First-principles data

We ran WC on the neutral La(i) defect in calcium lanthanum telluride CaLa2Te3 in P-3m1 (24-atom supercell, referenced to the pure elements) (remark: doubtful: it includes the strain energy of another functional's geometry) and found that its formation energy E_f is 2.75 eV. We ran r²SCAN-L on the neutral V(Si) defect (site 3 of 3) in NbSi7C8 in P-4m2 (64-atom supercell, referenced to the pure elements) (remark: doubtful: it includes the strain energy of another functional's geometry) and found that its formation energy E_f is 4.14 eV. When the neutral V(P) defect (site 2 of 6) in Ga3Al4P6Sb in R3m (42-atom supercell, referenced to the pure elements) is calculated with HSE06 (remark: doubtful: it includes the strain energy of another functional's geometry), the formation energy E_f is 4.50 eV. When the neutral V(Ba) defect (site 2 of 2) in barium hafnium manganese oxide Ba3Hf2MnO9 in P-3m1 (30-atom supercell, referenced to the pure elements) is calculated with r2SCAN (remark: doubtful: it includes the strain energy of another functional's geometry), the formation energy E_f is 9.78 eV. When a neutral Te vacancy (next to 6 In) in In2Ga2STe3 in R3m (32-atom cell, from the pure elements) is calculated with PBEsol (remark: doubtful), the formation energy E_f is 1.32 eV. We ran PBEsol on a neutral H interstitial in K2CdPbO4 in P2/m (32-atom cell, from the pure elements) and found that its formation energy E_f is -0.24 eV. When the neutral Sn(Ge) defect (site 1 of 2) in SnSiGe2 in C222 (24-atom supercell, referenced to the pure elements) is calculated with SevenNet-l3i5 (machine-learned potential), the formation energy E_f is 0.37 eV. When the neutral Si(i) defect in tin silicide SnSi4 in Cm (30-atom simulation cell, Sn-rich chemical potentials) is calculated with PBEsol, the formation energy E_f is 2.35 eV. We ran HSE06 on the neutral V(Rh) defect in intermetallic YRhGa in Pnma (24-atom supercell, referenced to the pure elements) (remark: doubtful: it includes the strain energy of another functional's geometry) and found that its formation energy E_f is 2.22 eV. When a neutral Br-on-Sn antisite in Na2MnSnBr6 in R3 (40-atom cell, from the pure elements) is calculated with MS1 (remark: doubtful: it includes the strain energy of another functional's geometry), the formation energy E_f is 3.09 eV. When the neutral Ge(Se) defect (site 1 of 3) in SnGe6Se3Te4 in Cm (56-atom supercell, referenced to the pure elements) is calculated with OFR2 (remark: doubtful: it includes the strain energy of another functional's geometry), the formation energy E_f is 1.64 eV. When the neutral Cr(Sn) defect in Fe2CrCSn in P4/mmm (30-atom supercell, referenced to the pure elements) is calculated with mBEEF (remark: doubtful: it includes the strain energy of another functional's geometry), the formation energy E_f is 2.23 eV. We ran r2SCAN on the neutral V(F) defect (next to 1 Al and 1 Co) in cobalt aluminum fluoride CoAl2F9 in P-3m1 (36-atom supercell, referenced to the pure elements) (remark: doubtful: the reference from which the result counts may be unsound) and found that its formation energy E_f is 2.05 eV. We ran PBEsol on the neutral Pd(Zn) defect (4-fold site) in intermetallic Sr2Pd2Zn3 in C2/m (28-atom supercell, referenced to the pure elements) and found that its formation energy E_f is -0.01 eV. We ran BEEF-vdW on the neutral V(O) defect in FrBe2BO3F2 in R32 (36-atom supercell, referenced to the pure elements) (remark: doubtful: it includes the strain energy of another functional's geometry) and found that its formation energy E_f is 6.87 eV. We ran LDA on the neutral V(Ag) defect (site 2 of 2) in CsRbAg2ZrTe4 in P2 (36-atom supercell, referenced to the pure elements) (remark: doubtful: it includes the strain energy of another functional's geometry) and found that its formation energy E_f is 1.31 eV. When the neutral Ca(Mn) defect in strontium calcium manganese oxide SrCaMnO4 in I4mm (28-atom supercell, referenced to the pure elements) is calculated with r2SCAN, the formation energy E_f is 4.21 eV. When the neutral V(La) defect (14-fold site) in intermetallic La6CoZn2 in P-62m (27-atom supercell, referenced to the pure elements) is calculated with PBEsol, the formation energy E_f is 1.82 eV. When a neutral Au-on-Pd antisite (site 3 of 3) in Pd5Au in C2/m (36-atom cell, Au-rich) is calculated with r2SCAN, the formation energy E_f is -0.18 eV. We ran TM on the neutral V(Sn) defect (4-fold site) in tin indium gold sulfide Sn2In3AuS8 in R3m (28-atom supercell, referenced to the pure elements) (remark: doubtful: it includes the strain energy of another functional's geometry) and found that its formation energy E_f is 0.62 eV. When the neutral Ti(Ga) defect in intermetallic MgTiGa2 in P4/mmm (32-atom supercell, referenced to the pure elements) is calculated with r²SCAN-L (remark: doubtful: it includes the strain energy of another functional's geometry), the formation energy E_f is 0.79 eV. When the neutral V(Ru) defect in lithium scandium ruthenium oxide LiSc2RuO6 in P21/c (40-atom supercell, referenced to the pure elements) is calculated with PBEsol (remark: not the ground state), the formation energy E_f is 6.25 eV. When the neutral O(i) defect in yttrium scandium oxide YSc2O4 in Cmcm (42-atom supercell, referenced to the pure elements) is calculated with r²SCAN+D3(BJ)-ATM (remark: doubtful: it includes the strain energy of another functional's geometry), the formation energy E_f is -3.33 eV. We ran PBEsol on a neutral Zn vacancy in LaPt2Zn4 in P42/mnm (28-atom cell, from the pure elements) and found that its formation energy E_f is 1.40 eV. When the neutral Si(i) defect in strontium rhodium silicide SrRh4Si3 in P4/mmm (32-atom supercell, referenced to the pure elements) is calculated with r2SCAN, the formation energy E_f is -1.03 eV. When the neutral V(W) defect in tungsten molybdenum germanide WMoGe4 in Cmmm (36-atom supercell, referenced to the pure elements) is calculated with PBEsol, the formation energy E_f is 1.61 eV. We ran r2SCAN on the neutral V(Ge) defect (site 2 of 9) in Ge9Si2C in P3m1 (48-atom supercell, referenced to the pure elements) and found that its formation energy E_f is 3.11 eV. We ran PBEsol on a neutral Cu-on-Y antisite in Y2CuSe in R-3m (28-atom cell, from the pure elements) and found that its formation energy E_f is 2.22 eV. We ran HSE06 on the neutral V(La) defect (site 2 of 2) in lanthanum aluminum selenide La5AlSe8 in I-4 (28-atom supercell, referenced to the pure elements) (remark: doubtful: it includes the strain energy of another functional's geometry) and found that its formation energy E_f is 3.50 eV. When the neutral Sc(Ag) defect in intermetallic Sc2Pd2Ag in P4/mbm (30-atom supercell, referenced to the pure elements) is calculated with PBEsol, the formation energy E_f is -0.43 eV. We ran r2SCAN on the neutral Zn(Bi) defect (4-fold site) in intermetallic Ca2MgZnBi4 in I-4m2 (32-atom supercell, referenced to the pure elements) and found that its formation energy E_f is 1.88 eV. We ran WC on the neutral P(Bi) defect in Ga2PBi in I-42d (32-atom supercell, referenced to the pure elements) (remark: doubtful: it includes the strain energy of another functional's geometry) and found that its formation energy E_f is -0.54 eV.